formula & system & functional & remark & result \\
\hline
the reaction BH2OC(CH3)(CHC(CH3)(O))* → acac* + BH2* on Ru(0001) & acac: acetylacetonate & harmonic transition-state theory on r2SCAN+rVV10//rev-vdW-DF2 & the same calculation in rev-vdW-DF2 missed its lab check on barriers & log₁₀ of the forward rate constant k$_f$ (s⁻¹) at 200 °C 1.7; log₁₀ of the forward rate constant k$_f$ (s⁻¹) at 300 °C 3.8; log₁₀ of the forward rate constant k$_f$ (s⁻¹) at 400 °C 5.2; log₁₀(k_−1/s⁻¹), reverse step, per site with θ = 1 for each reacting adsorbate, T = 300 °C 6.8; log₁₀ of the surface reaction probability per collision from the gas phase at 300 °C 0.0 \\
the reaction SiH2Cl* → SiHCl* + H* on Sc/Si-terminated ScSi(010) (axes c < a < b) & - & harmonic transition-state theory on RPBE//rev-vdW-DF2 & no saddle, as the path falls straight to the products & log₁₀ of the forward rate constant k$_f$ (s⁻¹) at 200 °C 9.7; log₁₀ of the forward rate constant k$_f$ (s⁻¹) at 300 °C 10.1; log₁₀ of the forward rate constant k$_f$ (s⁻¹) at 400 °C 10.3; log₁₀(k_−1/s⁻¹), reverse step, per site with θ = 1 for each reacting adsorbate, T = 300 °C 9.6 \\
reaction Al(C2H5)2(Cp)* → Al(C2H5)2* + (Cp)* on Al/Rh-terminated RhAl(110) & - & harmonic transition-state theory on RPBE//rev-vdW-DF2 & - & log₁₀ of the forward rate constant k$_f$ (s⁻¹) at 200 °C 8.9; log₁₀ of the forward rate constant k$_f$ (s⁻¹) at 300 °C 9.9; log₁₀ of the forward rate constant k$_f$ (s⁻¹) at 400 °C 10.6; log₁₀(k_−1/s⁻¹), reverse step, per site with θ = 1 for each reacting adsorbate, T = 300 °C 6.4; log₁₀ of the surface reaction probability per collision from the gas phase at 300 °C -7.0 \\
decomposition of adsorbed SiIN(C(CH$_3$)(NCH$_3$))(CH$_3$) to adsorbed SiN(C(CH$_3$)(NCH$_3$))(CH$_3$) and adsorbed I over the Ru/Si-terminated (110) surface of RuSi in the CsCl structure & - & harmonic transition-state theory on RPBE//rev-vdW-DF2 & the surface itself rearranges & log₁₀ of the forward rate constant k$_f$ (s⁻¹) at 200 °C 8.2; log₁₀ of the forward rate constant k$_f$ (s⁻¹) at 300 °C 8.9; log₁₀ of the forward rate constant k$_f$ (s⁻¹) at 400 °C 9.4; log₁₀(k_−1/s⁻¹), reverse step, per site with θ = 1 for each reacting adsorbate, T = 300 °C 10.7 \\
the reaction Al(CH3)2Cl2* + CoCl* → Al(CH3)Cl2* + Co(CH3)Cl* on Al/Co-terminated CoAl(110) & - & harmonic transition-state theory on RPBE//rev-vdW-DF2 & a bond is so stretched that an adsorbate may be little more than its pieces; a pose with a barely broken bond is lower; the program warned about an electronic state; further bonds break past the saddle & log10 of the forward rate coefficient in s⁻¹ per surface site at 200 °C, for unit coverages of the reactants 1.6; log10 of the forward rate coefficient in s⁻¹ per surface site at 300 °C, for unit coverages of the reactants 3.4; log10 of the forward rate coefficient in s⁻¹ per surface site at 400 °C, for unit coverages of the reactants 4.7 \\
elementary step Ti(CH$_3$)* + H* ⟶ Ti* + CH$_4$* on N/Ti-terminated TiN(100) & - & harmonic transition-state theory on rev-vdW-DF2 & this method missed its lab check on barriers; the saddle is only one stage's, and another may be higher; a lower minimum lies just before the saddle; DFT didn't follow the whole path & log10 of the forward rate coefficient in s⁻¹ per surface site at 200 °C, for unit coverages of the reactants 11.0; log10 of the forward rate coefficient in s⁻¹ per surface site at 300 °C, for unit coverages of the reactants 11.4; log10 of the forward rate coefficient in s⁻¹ per surface site at 400 °C, for unit coverages of the reactants 11.8 \\
decomposition of adsorbed SiHN(C(CH$_3$)(NCH$_3$))(CH$_3$) to adsorbed SiN(C(CH$_3$)(NCH$_3$))(CH$_3$) and an adsorbed hydrogen atom on the silicon-terminated (111) surface of NiSi$_2$ & - & harmonic transition-state theory on RPBE//rev-vdW-DF2 & - & log₁₀ of the forward rate constant k$_f$ (s⁻¹) at 200 °C 11.0; log₁₀ of the forward rate constant k$_f$ (s⁻¹) at 300 °C 11.3; log₁₀ of the forward rate constant k$_f$ (s⁻¹) at 400 °C 11.6; log₁₀(k_−1/s⁻¹), reverse step, per site with θ = 1 for each reacting adsorbate, T = 300 °C 9.9 \\
the reaction cyclo[C(CH3)CH2CH2CH2CH2]* → cyclo[C(CH3)CH2CH2CH2CH]* + H* on Al/Sc-terminated Al3Sc(111) & - & harmonic transition-state theory on optB88-vdW//rev-vdW-DF2 & the same calculation in rev-vdW-DF2 missed its lab check on barriers & log₁₀ of the forward rate constant k$_f$ (s⁻¹) at 200 °C 8.8; log₁₀ of the forward rate constant k$_f$ (s⁻¹) at 300 °C 9.6; log₁₀ of the forward rate constant k$_f$ (s⁻¹) at 400 °C 10.2; log₁₀(k_−1/s⁻¹), reverse step, per site with θ = 1 for each reacting adsorbate, T = 300 °C 6.1 \\
dissociation of adsorbed CH$_3$N(CH$_2$)CH$_2$ into adsorbed CH$_3$N(CH)CH$_2$ and H on Ni(111) & - & harmonic transition-state theory on RPBE//rev-vdW-DF2 & - & log₁₀ of the forward rate constant k$_f$ (s⁻¹) at 200 °C 8.1; log₁₀ of the forward rate constant k$_f$ (s⁻¹) at 300 °C 9.0; log₁₀ of the forward rate constant k$_f$ (s⁻¹) at 400 °C 9.7; log₁₀(k_−1/s⁻¹), reverse step, per site with θ = 1 for each reacting adsorbate, T = 300 °C 7.5 \\
reaction Ni(CH3N(CH3)CH2CHN(CH3)CH3)Cl2* → NiCl2* + CH3N(CH3)CH2CHN(CH3)CH3* on Ni-terminated δ-Ni2Si(100) (axes b < a < c) & - & harmonic transition-state theory on rev-vdW-DF2 & this method missed its lab check on barriers; the barrier may be far too high, as the path may not begin at the reactant's lowest pose & log₁₀ of the forward rate constant k$_f$ (s⁻¹) at 200 °C 6.8; log₁₀ of the forward rate constant k$_f$ (s⁻¹) at 300 °C 7.8; log₁₀ of the forward rate constant k$_f$ (s⁻¹) at 400 °C 8.5; log₁₀(k_−1/s⁻¹), reverse step, per site with θ = 1 for each reacting adsorbate, T = 300 °C 4.1 \\
SiH$_2$OCH(CH$_3$)$_2$* dissociation into SiHOCH(CH$_3$)$_2$* and H* on the Si-terminated C49-TiSi$_2$(021) surface (a < c < b) & - & harmonic transition-state theory on RPBE//rev-vdW-DF2 & - & log₁₀ of the forward rate constant k$_f$ (s⁻¹) at 200 °C 7.8; log₁₀ of the forward rate constant k$_f$ (s⁻¹) at 300 °C 8.7; log₁₀ of the forward rate constant k$_f$ (s⁻¹) at 400 °C 9.3 \\
the reaction MoH(NH2)Cp2* → MoHCp2* + NH2* on Mo/N-terminated β-Mo2N(001) & - & harmonic transition-state theory on r2SCAN+rVV10//rev-vdW-DF2 & the same calculation in rev-vdW-DF2 missed its lab check on barriers & log₁₀ of the forward rate constant k$_f$ (s⁻¹) at 200 °C 7.2; log₁₀ of the forward rate constant k$_f$ (s⁻¹) at 300 °C 8.3; log₁₀ of the forward rate constant k$_f$ (s⁻¹) at 400 °C 9.0; log₁₀(k_−1/s⁻¹), reverse step, per site with θ = 1 for each reacting adsorbate, T = 300 °C 7.1 \\